{"formula": "Ba4Co3IO12", "sg": "Im-3, #204", "xc": "r2SCAN+U", "bulk modulus B [GPa]": 98}
{"formula": "Ba5In4Sn4Br2", "sg": "R-3m, #166", "xc": "r2SCAN+rVV10", "E_f [eV per atom]": -1.1}
{"formula": "NiGaSi", "sg": "R-3m, #166", "xc": "r²SCAN", "density ρ [g/cc]": 6.28, "E_compound − E_competing phases [meV atom⁻¹]": -4, "cohesive energy [eV per atom]": 4.43, "density of states at the Fermi level [per eV per atom]": 0.29}
{"formula": "Cu3Ge2Nb2O12(1 0 0) surface", "sg": "Pn-3, #201", "xc": "r2SCAN+U", "remark": "may be polar", "specific surface energy [J/m^2]": 1.4}
{"formula": "NiVO4", "sg": "Cmcm, #63", "xc": "r2SCAN+U", "density ρ [g/cc]": 4.30}
{"formula": "beta-hafnium molybdate", "sg": "C2/c, #15", "xc": "HSE", "E_f [eV per atom]": -2.4}
{"formula": "Bi3Sb3F22", "sg": "P1, #1", "xc": "HSE", "computed lowest direct bandgap [eV]": 5.49, "density ρ [g/cc]": 4.71}
{"formula": "Cu3Mg5TaN6", "sg": "C2", "xc": "r²SCAN", "bulk modulus B [GPa]": 90}